{"formula": "thermal atomic layer deposition of ScSi on ScSi(010) (Sc/Si-terminated, axes c < a < b), first dose ScCl3, second dose SiH3N(CH3)2", "case": "doses: 10 Pa for 2 s then 100 Pa for 10 s, with 5 s purges", "xc": "a mean-field microkinetic model on r2SCAN+rVV10//rev-vdW-DF2 (worse than guessing on published processes)", "remark": "this model missed its lab check; the model has no silicide that is richer in Si; no growth of ScSi; that may be false, as this functional puts deposition too far uphill", "net growth per cycle of scandium at a deposition temperature of 100 °C [atoms/nm²]": 0.00, "net growth per cycle of scandium at a deposition temperature of 200 °C [atoms/nm²]": 0.00, "net growth per cycle of scandium at a deposition temperature of 300 °C [atoms/nm²]": 0.00, "net growth per cycle of scandium at a deposition temperature of 400 °C [atoms/nm²]": 0.00}